First-principles data

At the r2SCAN+SOC level, orthorhombic NbV<sub>2</sub>C (space group Cmcm) shows a computed VBM–CBM gap of 0.00 eV.